Calculated properties

Q: What does r²SCAN+rVV10 with HSE06 band edges give for Cs3Tb2DyS6 (space group C2/m)?
A: The p-type doping limit above the VBM is -0.23 eV and the n-type pinning energy below the conduction band minimum is -1.02 eV.

Task: estimate the r²SCAN with HSE06 band edges result for tetragonal AlSr$_{2}$BaO$_{4}$F (space group #140) (remark: only lower bounds).
Answer: p-type doping limit above the VBM 0.40 eV and n-type pinning energy below the conduction band minimum 1.80 eV

Q: What does r²SCAN+rVV10 with HSE06 band edges give for tetragonal InAgGeTe$_{4}$ (space group #82)?
A: The p-type doping limit above the VBM is 0.09 eV and the n-type pinning energy below the conduction band minimum is 0.33 eV.

Q: What does r²SCAN with HSE06 band edges give for wurtz-stannite SnCdLi$_{2}$S$_{4}$?
A: The p-type doping limit above the VBM is 0.99 eV and the n-type pinning energy below the conduction band minimum is 0.57 eV.

Q: What does r²SCAN with HSE06 band edges give for orthorhombic HgCu$_{2}$SiSe$_{2}$S$_{2}$ (space group #42)?
A: The p-type doping limit above the VBM is 0.15 eV and the n-type pinning energy below the conduction band minimum is 0.44 eV.

Q: What does r²SCAN with HSE06 band edges give for hexagonal yttrium fluoride (space group #176) (remark: only lower bounds)?
A: The p-type doping limit above the VBM is 0.79 eV and the n-type pinning energy below the conduction band minimum is 1.06 eV.

Q: What does r²SCAN+rVV10 with HSE06 band edges give for Sn(PF6)F (space group P1) (remark: only lower bounds)?
A: The p-type doping limit above the VBM is 1.78 eV.

Task: estimate the r²SCAN+rVV10 with HSE06 band edges result for CsK2Sb (space group Fm-3m).
Answer: p-type doping limit above the VBM -0.45 eV and n-type pinning energy below the conduction band minimum 0.57 eV